First-principles data

adsorbed Ru monomer on Si(100)-(2×1) with one F at each end of every surface dimer, not restricted to non-reactive adsorption by DFT-PBEsol (remark: the same calculation in r2SCAN+rVV10 missed its lab check; an atom lies within the surface; it reacts with the surface, and a lower structure may well be missing) → binding energy against the free atom (positive if bound) 6.38 eV